Simulation summary

* Ni-Ag-Ga compound Ni2AgGa2 (P-3m1): r²SCAN-L heat of formation -0.1 eV/atom